DFT results

A lanthanum dopant on a lutetium site (La_Lu) in LuCuSi in P63/mmc (1 in 8) was studied in DFT (r2SCAN), where its lattice parameter a equals 4.086 Å, its cell length c equals 7.417 Å, its mean distance between the dopant and its 12 nearest neighbours equals 3.083 Å and its relative change in volume per atom equals 2.958 %.